* yttrium rhodium germanide YRh2Ge2 [I4/mmm]: GGA-PBE (remark: doubtful: it includes the strain energy of another functional's geometry) formation energy -0.8 eV/atom
* AuNi4In3 intermetallic [P-6m2]: GGA-PBEsol formation energy 0.3 eV/atom
* SiGe7 [P3m1]: GGA-PBEsol formation energy 0.0 eV/atom
* calcium lead zirconium oxide CaPbZr2O6 [Amm2]: GGA-PBEsol formation energy -3.0 eV/atom